First-principles data

At the DFT-LDA level, SnPd<sub>2</sub>Ge (Pmn2<sub>1</sub>) shows a formation energy of -0.54 eV per atom.